Computed values

Ga4AlP5 (I-4) by GFN1-xTB (tight binding) → lowest q = 0 optical phonon frequency ν$_{opt}$ (minus sign if imaginary) 99.38 cm^-1
ordered In$_{0.5}$Ga$_{0.5}$S (P$\bar{3}$m1), on the lattice of InGaSe2 by PBEsol+D3 → calculated band gap 0.52 eV